DFT results

compound & system & theory & remark & result \\
\hline
thermally activated ALD of IrSi using IrF6/Si3H8 cycles on IrSi(011) terminated by silicon (cell edges b < a < c) & doses: 10 Pa for 2 s then 100 Pa for 10 s, with 5 s purges & a mean-field microkinetic model on optB88-vdW//rev-vdW-DF2 (worse than guessing on published processes) & this model missed its lab check; some by-products' volatility is assumed; saturation is unsure, as dense layers rebuild the surface; self-limited growth, off the film's composition; the amount may depend on the film's assumed reach & net areal density of Ir atoms added per cycle at 400 °C 16 atoms/nm²; net areal density of Si atoms added per cycle at 400 °C 27 atoms/nm² \\
Ir(C2H4)2(acac)/HI/H2 ABC-type thermal ALD process for Ir on Ir(111) & doses: 10 Pa for 2 s then 100 Pa for 10 s then 100 Pa for 10 s, with 5 s purges, acac: acetylacetonate & a mean-field microkinetic model on rev-vdW-DF2 (worse than guessing on published processes) & this model missed its lab check; the model has no sink for the precursor's carbon, so any that stays limits growth; by-products leave only because the model's crowding weakens their binding; unlimited, CVD-like growth from an endless supply of gas, with solid C favoured & net areal density of Ir atoms added per cycle at 400 °C 1.5 atoms/nm² \\